First-principles data

* La2Ir2Ni (C2/m): r2SCAN+SOC D(E) averaged from about 0.4 eV below to about 0.4 eV above E_F 0.613 states/eV per atom
* V2NiSe6 (C2/m, #12), hafnium dopant on a vanadium site, 1 in 6: DFT (LDA) D(E) averaged from about 0.4 eV below to about 0.4 eV above E_F 0.394 states/eV per atom
* Ag9In2Bi (P4/mmm): MVS D(E) averaged from about 0.4 eV below to about 0.4 eV above E_F 0.273 states/eV per atom
* InAu2Ca (Fm-3m, #225): DFT (LDA) D(E) averaged from about 0.4 eV below to about 0.4 eV above E_F 0.360 states/eV per atom
* Al2InIr3 (P4/mmm, #123): r2SCAN+SOC D(E) averaged from about 0.4 eV below to about 0.4 eV above E_F 0.241 states/eV per atom
* Au2Ca2Ba (Cmc21, #36): r2SCAN+D4+SOC D(E) averaged from about 0.4 eV below to about 0.4 eV above E_F 0.657 states/eV per atom
* Y3Ru3Ga8 (C2/m), neutral Ga interstitial, 28-atom cell: DFT-r2SCAN D(E) averaged from about 0.4 eV below to about 0.4 eV above E_F 0.457 states/eV per atom
* CaCu4Al8 (C2/m): r2SCAN+SOC D(E) averaged from about 0.4 eV below to about 0.4 eV above E_F 0.219 states/eV per atom
* Al6NiRu5 (P4/mmm, #123): DFT (LDA) D(E) averaged from about 0.4 eV below to about 0.4 eV above E_F 0.646 states/eV per atom
* Co5IrSc6 (Cmmm, #65): DFT-PBEsol D(E) averaged from about 0.4 eV below to about 0.4 eV above E_F 0.507 states/eV per atom, degree of spin polarisation around E_F 5.85 %, Hill shear modulus 61.49 GPa, Young's modulus (Voigt–Reuss–Hill average) 160.3 GPa, maximum local spin moment 0.242 Bohr magnetons, ν (Hill average) 0.303
* Sn2RhHf6 (P-62m, #189), niobium dopant on a hafnium site (13-fold site), 1 in 18: N12 D(E) averaged from about 0.4 eV below to about 0.4 eV above E_F 0.779 states/eV per atom
* Fe4Ca4P4C3N (I4mm, #107): r2SCAN+rVV10 D(E) averaged from about 0.4 eV below to about 0.4 eV above E_F 0.332 states/eV per atom, degree of spin polarisation around E_F -13.04 %, maximum local spin moment 1.912 Bohr magnetons, mixing enthalpy with respect to P4/nmm CaFePN and P4/nmm CaFePC -9.003 meV per atom
* Cu6CaSb4 (P3, #143), neutral antimony-site vacancy (9-fold site), 33-atom cell: DFT-HSE06 D(E) averaged from about 0.4 eV below to about 0.4 eV above E_F 0.300 states/eV per atom
* Zn2Ag7Ca3 (C2/m, #12), neutral silver on the calcium site (20-fold site), 36-atom cell: DFT-HSE06 D(E) averaged from about 0.4 eV below to about 0.4 eV above E_F 0.384 states/eV per atom
* Ta3Mo5 (Im-3m), neutral Ta vacancy, 32-atom cell: DFT-r2SCAN D(E) averaged from about 0.4 eV below to about 0.4 eV above E_F 0.681 states/eV per atom
* Nb5Si3 (Fmmm, #69), tantalum dopant on a niobium site (11-fold site), 1 in 20: v2-sregTM D(E) averaged from about 0.4 eV below to about 0.4 eV above E_F 0.417 states/eV per atom
* Al6Ni5Pt (Pmmm, #47), neutral aluminum-site vacancy (next to 6 Al and 8 Ni), 24-atom cell: DFT-PBEsol D(E) averaged from about 0.4 eV below to about 0.4 eV above E_F 0.502 states/eV per atom
* Zr2Hf (P-62m, #189), tantalum dopant on a zirconium site (next to 6 Hf and 6 Zr), 25% Ta: DFT-HSE06 D(E) averaged from about 0.4 eV below to about 0.4 eV above E_F 0.873 states/eV per atom
* Al2CuAgTi2 (Amm2, #38), neutral silver-site vacancy (12-fold site), 36-atom cell: DFT-HSE06 D(E) averaged from about 0.4 eV below to about 0.4 eV above E_F 0.377 states/eV per atom, degree of spin polarisation around E_F -2.03 %, total spin moment per cell 18.49 Bohr magnetons, maximum local spin moment 1.457 Bohr magnetons
* Au7Ni (Fm-3m, #225), platinum dopant on a gold site (next to 10 Au and 2 Ni), 1 in 28: DFT-HSE06 (remark: doubtful) D(E) averaged from about 0.4 eV below to about 0.4 eV above E_F 0.299 states/eV per atom
* Mo3W4 (R3m, #160), neutral tungsten-site vacancy (next to 1 Mo and 7 W), 28-atom cell: DFT-PBEsol D(E) averaged from about 0.4 eV below to about 0.4 eV above E_F 0.547 states/eV per atom
* NiAs-type PtSn (P63/mmc), In substituting for Sn, 1 in 16: DFT-PBEsol D(E) averaged from about 0.4 eV below to about 0.4 eV above E_F 0.373 states/eV per atom
* In2Pd (C2/m, #12), germanium dopant on an indium site (11-fold site), 1 in 24: optB88-vdW D(E) averaged from about 0.4 eV below to about 0.4 eV above E_F 0.382 states/eV per atom
* ZrTa3W8 (P3m1): DFT-PBEsol D(E) averaged from about 0.4 eV below to about 0.4 eV above E_F 0.744 states/eV per atom, Hill shear modulus 83.32 GPa, Young's modulus (Voigt–Reuss–Hill average) 225.6 GPa, ω_max(Γ) of the simulation cell 278.5 cm-1, mixing enthalpy with respect to P63/mmc TaW2 and P63/mmc ZrW2 -1.893 meV per atom, ν (Hill average) 0.354